Computed values

1. tetragonal Au2Rb3 (P4/mbm, tetragonal): DFT (r2SCAN) volume 40.3 Å³/atom
2. ZnZrF6 (Fm-3m): hybrid DFT (HSE06) net moment 0.00 μB/atom
3. monoclinic Fe2NaO3 (C2, monoclinic): r2SCAN+U net moment 0.00 μB/atom
4. rhombohedral VRhF6 (R-3, rhombohedral): r2SCAN+U density 4.63 g/cm³, energy above competing phases 7 meV/atom
5. tetragonal IrCo2V5 (P-4m2, tetragonal): DFT (r2SCAN) net moment 0.00 μB/atom
6. PrPt2Si2 (P4/nmm): DFT (PBE) volume 18.2 Å³/atom
7. cubic V4Cu3RbO12 (Im-3, cubic): DFT (r2SCAN) density 5.71 g/cm³, cohesive energy 5.20 eV/atom, states at Fermi level 0.25 per eV per atom
8. orthorhombic AgTlSe (Pnma, orthorhombic): hybrid DFT (HSE06) computed band gap 1.15 eV
9. rhombohedral Sn3Ni2As3 (R-3, rhombohedral), spin-unpolarized: DFT (r2SCAN) density 7.00 g/cm³, cohesive energy 3.61 eV/atom, states at Fermi level 0.25 per eV per atom
10. AcMg3N3 (P63/mmc): DFT (r2SCAN) density 5.40 g/cm³, energy above competing phases 114 meV/atom, cohesive energy 4.20 eV/atom
11. monoclinic LuCsCl4 (P2/c, monoclinic): DFT (PBE) net moment 0.00 μB/atom
12. monoclinic P2BrCl7 (P2_1, monoclinic): r2SCAN+D4 volume 28.0 Å³/atom
13. rhombohedral VTiC2 (R-3m, rhombohedral): DFT (r2SCAN) bulk modulus 293 GPa
14. Fe3GaN4 (I-42m): DFT (r2SCAN) net moment 0.00 μB/atom
15. rhombohedral Ni3MnCa2 (R-3m, rhombohedral): DFT (r2SCAN) volume 16.3 Å³/atom
16. CaCuBi (P63/mmc): DFT (PBE) energy of formation -0.48 eV/atom